Calculated properties

Calculations on the (01-11) surface of Pt2Ga3 (space group P-3m1) with r2SCAN yield a surface formation energy of 0.9 J/m2.
Calculations on the (21-30) surface of Nb3V2Ge3C (space group P63/mcm) with r2SCAN+rVV10 yield a surface formation energy of 2.4 J/m2.
With r2SCAN, we obtain for the Li4Sc3Zr7Ir8Cu3Sn6Sb4(11-1) surface (space group #8) (remark: may be polar) a surface formation energy of 1.6 J/m2.
With r2SCAN, we obtain for the (111) facet of MnFe6Al intermetallic (space group #65) a surface formation energy of 2.5 J/m2.
Calculations on the (210) facet of Rh2SnAs (rhodium tin arsenide) (space group #14) with r2SCAN+rVV10 yield a surface formation energy of 1.6 J/m2.
With r2SCAN, we obtain for the (113) facet of Ta3NbNi2 intermetallic (space group #42) (nonmagnetic calculation) a surface formation energy of 2.7 J/m2.
Calculations on the luzonite Cu3AsS4(102) surface with r2SCAN yield a surface formation energy of 0.3 J/m2.
Calculations on the (2-11) surface of Tl2Mg12Zn12Te13Se13 (space group P1) with r2SCAN yield a surface formation energy of 0.5 J/m2.
Calculations on the (023) facet of Y2AcSe4 (yttrium actinium selenide) (space group #63) with r2SCAN yield a surface formation energy of 0.6 J/m2.
Calculations on the (02-21) surface of NiGa3 (space group P-3m1) (no spin) with r2SCAN (remark: perhaps lowered by a distortion) yield a surface formation energy of 1.1 J/m2.
With r2SCAN, we obtain for the (100) facet of Ba2AlTaO6 (barium aluminum tantalum oxide) (space group #225) a surface formation energy of 1.3 J/m2.
Calculations on the BaRhPdInPb(100) surface (space group #129) with r2SCAN yield a surface formation energy of 0.8 J/m2.
Calculations on the (110) facet of Ba7Bi2Te4 (barium bismuth telluride) (space group #1) with r2SCAN+rVV10 yield a surface formation energy of 0.6 J/m2.
Calculations on the (010) facet of Nb3N (niobium nitride) (space group #62) with r2SCAN yield a surface formation energy of 2.5 J/m2.
With r2SCAN, we obtain for the (110) facet of Pr3Tm2Ru2 intermetallic (space group #15) a surface formation energy of 1.1 J/m2.
With r2SCAN+rVV10, we obtain for the (001) facet of Ba2AgInTe3 (barium silver indium telluride) (space group #64) (remark: perhaps lowered by a distortion) a surface formation energy of 0.3 J/m2.
With r2SCAN, we obtain for the (001) facet of KLu2CuS4 (potassium lutetium copper sulfide) (space group #63) a surface formation energy of 0.6 J/m2.
Calculations on the (10-14) facet of Ca2AlTaO6 (calcium aluminum tantalum oxide) (space group #148) with r2SCAN yield a surface formation energy of 1.5 J/m2.
Calculations on the (10-11) facet of Pb10Ir6O27 (lead iridium oxide) (space group #160) with r2SCAN yield a surface formation energy of 0.9 J/m2.
With r2SCAN, we obtain for the (113) facet of MgVO2 (magnesium vanadium oxide) (space group #10) (remark: may be polar) a surface formation energy of 1.3 J/m2.
With r2SCAN, we obtain for the Zr4SiCN4(01-15) surface (space group #160) a surface formation energy of 2.1 J/m2.
Calculations on the (101) facet of Sr3Ca3RhPd2 intermetallic (space group #62) with r2SCAN yield a surface formation energy of 0.6 J/m2.
Calculations on the (100) facet of CsHfReN4 (cesium hafnium rhenium nitride) (space group #33) with r2SCAN+rVV10 yield a surface formation energy of 0.5 J/m2.
With PBEsol, we obtain for the (101) facet of BiCdZnO2(PO4) (space group #62) a surface formation energy of 0.7 J/m2.